DFT results

At the PET-OMat-S (machine-learned potential) level, CoGaOsZr (No. 216) shows a lowest zone-centre optic mode frequency (negative when imaginary) of 166.5 cm^-1.
According to HSE06, Ag₂BaO₃SeSi (No. 35) ((100) plane strained biaxially by +1%) has a theoretical min. direct gap of 1.575 eV, a direction-averaged hole mass m_h (harmonic mean) of 1.110 mₑ, an E_strained − E_unstrained of 0.798 meV atom⁻¹ and a ⟨σ_∥⟩ (tension positive) of 0.691 GPa.
According to MACE-MPA-0 (machine-learned potential), CoNi₆Pd₅ (No. 25) has a mean atomic volume of 13.0 A^3/atom.
At the PBEsol level, Fe₆Ga₂N (No. 225) (remark: without LO-TO splitting) shows a top zone-centre optical mode of 448 cm^-1.
At the r²SCAN level, BiTeY₂ (No. 227) shows a mean atomic volume of 30.5 A^3/atom.
According to PBEsol, Br₆CrNa₃ (No. 163) (using the Na₃CrCl₆ cell parameters) (remark: without LO-TO splitting) has a top zone-centre optical mode of 302 cm^-1.
At the PBEsol level, AuCu3-type In₃Tm shows a magnetic moment per atom of 0.31 μB/atom.
According to GW (G0W0@HSE06), Ba₂Br₂S (No. 166) has a theoretical bandgap energy of 5.38 eV.